Computed values

| formula | symmetry | case | functional | result |
|---|---|---|---|---|
| Ag2HgGeTe2S2 | C2 | V(S) defect | the study of a defect in DD-RSH-CAM (with r2SCAN+rVV10's lattice and size correction) | distance of the deepest anion-vacancy transition level from the closest band edge in DD-RSH-CAM 0.13 eV; DD-RSH-CAM donor ionization energy 0.92 eV |
| In4Al3N7 | P3 | V(N) defect | the study of a defect in DD-RSH-CAM (with r2SCAN+rVV10's lattice and size correction) | distance of the deepest anion-vacancy transition level from the closest band edge in DD-RSH-CAM 0.50 eV |